{"compound": "AuGaTe2", "space_group": "I-42d, No. 122", "system": "constrained to the AgGaTe2 lattice", "method": "PET-MAD-S 1.6 (machine-learned potential)", "remark": "without LO-TO splitting", "highest zone-center phonon [cm⁻¹]": 189}
{"compound": "BaAu2SnO2Se2", "space_group": "C2, No. 5", "method": "PBEsol", "remark": "without LO-TO splitting", "highest zone-center phonon [cm⁻¹]": 565}
{"compound": "CaInAlGe2", "space_group": "P3m1", "method": "PBEsol", "remark": "without LO-TO splitting", "highest zone-center phonon [cm⁻¹]": 269}
{"compound": "MgBeCd4Se2Te4", "space_group": "C2", "method": "PBEsol", "remark": "without LO-TO splitting", "highest zone-center phonon [cm⁻¹]": 427}
{"compound": "CoNiRu4", "space_group": "P4/mmm, No. 123", "method": "MACE-MPA-0 (machine-learned potential)", "remark": "without LO-TO splitting", "highest zone-center phonon [cm⁻¹]": 224}
{"compound": "stannic selenide", "space_group": "I-42d, No. 122", "method": "GAM", "remark": "without LO-TO splitting", "highest zone-center phonon [cm⁻¹]": 222}
{"compound": "Au2Ga2SSe3", "space_group": "C2, No. 5", "method": "SevenNet-0 (machine-learned potential)", "remark": "without LO-TO splitting", "highest zone-center phonon [cm⁻¹]": 263}
{"compound": "Ga2PN", "space_group": "P-4m2, No. 115", "method": "PBEsol", "remark": "without LO-TO splitting", "highest zone-center phonon [cm⁻¹]": 493}
{"compound": "In3Al3Sb2As4", "space_group": "P3m1, No. 156", "method": "HSE06", "remark": "without LO-TO splitting", "highest zone-center phonon [cm⁻¹]": 372}
{"compound": "Al5PBi2Sb2", "space_group": "R3m, No. 160", "system": "+1.6% equibiaxial strain in (0001), other strain components zero", "method": "r2SCAN", "remark": "without LO-TO splitting", "highest zone-center phonon [cm⁻¹]": 410}
{"compound": "PdSe2F", "space_group": "C2221, No. 20", "method": "r2SCAN", "remark": "without LO-TO splitting", "highest zone-center phonon [cm⁻¹]": 313}
{"compound": "ScZrGa4", "space_group": "F-43m, No. 216", "method": "HSE06", "remark": "without LO-TO splitting", "highest zone-center phonon [cm⁻¹]": 302}